Computed values

1. cubic diamond (C), Te at a substitutional site, charge +1, 1 unpaired electron: r2SCAN nearest-neighbor Te–C distance 1.90 Å, spring constant for stretching between tellurium and the closest carbon atom 28.9 eV/Å², 2nd to 3rd shortest Te–C interatomic distance 1.90 Å, radial force constant k_r between Te and each of the 2nd to 3rd closest neighbouring C atoms 24.9 eV/Å², separation between tellurium and its 4th closest neighboring carbon atom 1.93 Å, Te–C stretching force constant for the 4th nearest C atom 26.4 eV/Å²